Simulation summary

Crystal  Space group  Case  Theory  Result
Ga3AlP4  P-4m2  +0.75% biaxial strain in the (001) plane  GFN1-xTB (tight binding)  mean atomic volume 22.4 Å³ per atom
calcium molybdenum oxide (Ca2MoO5)  C2  -  HSEsol  calculated energy band gap 4.55 eV
tantalum zirconium vanadium nitride (Ta2ZrV2N5)  P3m1  -  HSE06  formation energy from the elements -1.21 eV per atom
Pd8Ag  I4/mmm  -  SevenNet-l3i5 (machine-learned potential)  elastic modulus C44 71.43 GPa; highest zone-center phonon frequency of the computed cell 166.2 cm-1; Poisson's ratio (Hill) 0.365; polycrystalline P-wave velocity 4.433 km s⁻¹; transverse sound velocity vt of the polycrystalline aggregate 2.043 km s⁻¹; Debye temperature from elastic wave velocities 273.4 K
ordered Mg0.5Cd0.25Zn0.25Se  Amm2  -  DD-RSH-CAM  calculated energy band gap 3.20 eV
CuNi2InSb  P3m1  -  PET-OMat-S (machine-learned potential)  formation energy from the elements -0.10 eV per atom
PtAuAg2 intermetallic  R3m  -  HSEsol  mean atomic volume 16.1 Å³ per atom
ordered LuW0.5Mo0.5  P4mm  -  GGA-PBEsol  electron-phonon resistivity at 300 K 23.2 μΩ·cm
CuPS3  P42/mnm  at 2 GPa  GGA-PBEsol  min. optical phonon freq. at Γ (imag. as negative) 40.78 cm-1
FrCs3Br4Cl4  Amm2  -  r²SCAN  incompressibility 9 GPa
In2SSnTe2  P3m1  -  HISS  near-Fermi-level density of states (DOS, window half-width ≈ 0.2 eV) 0.042 states/eV per atom
ordered YSb0.2As0.8  Immm  using the Sc5SbAs4 cell parameters  SCAN  near-Fermi-level density of states (DOS, window half-width ≈ 0.2 eV) 0.117 states/eV per atom